{"compound": "ordered KSi0.5Ge0.5H3", "space_group": "Pm", "method": "mBJ", "m_h* (harmonic average over directions) [m_e]": 1.380}
{"compound": "Nb2PtAl3", "space_group": "Cmmm", "method": "HSE06", "remark": "without LO-TO splitting", "ω_max(Γ) [cm^-1]": 344}
{"compound": "ordered In2Si1.5Ge0.5O7", "space_group": "R-3m", "method": "MACE-MPA-0 (machine-learned potential)", "Hill shear modulus [GPa]": 87.99, "Hill-averaged Young's modulus [GPa]": 231.6, "max. Γ phonon freq. (computed cell) [cm^-1]": 815.1, "enthalpy of mixing ΔH_mix from the Fd-3m end members In2Si2O7 and In2Ge2O7 [meV/atom]": -4.219, "Poisson's ratio ν_H in the Hill approximation": 0.316, "longitudinal sound speed in the polycrystalline material [km s⁻¹]": 7.234}
{"compound": "CaAlGaPo4", "space_group": "I222", "method": "HISS", "theoretical lowest direct bandgap [eV]": 1.339, "m_h* (harmonic average over directions) [m_e]": 0.186, "Hill shear modulus [GPa]": 11.60, "Hill-averaged Young's modulus [GPa]": 30.43, "Poisson's ratio ν_H in the Hill approximation": 0.311, "longitudinal sound speed in the polycrystalline material [km s⁻¹]": 2.503}
{"compound": "KTiO3", "space_group": "C2/m", "method": "PBEsol", "theoretical lowest direct bandgap [eV]": 2.040}
{"compound": "ordered Hf0.5Ti0.5WO4", "space_group": "Imm2", "method": "r²SCAN", "D(E) averaged from about 0.4 eV below to about 0.4 eV above E_F [states/eV per atom]": 0.379}
{"compound": "SrPbCd2O2S2", "space_group": "P3m1", "method": "r²SCAN+rVV10", "CBM effective mass [m_e]": 0.32}
{"compound": "NbCr2Si", "space_group": "Ama2", "system": "on the lattice of Ta2NbSi", "method": "HSE06", "magnetic moment per atom [μ_B/atom]": 1.32}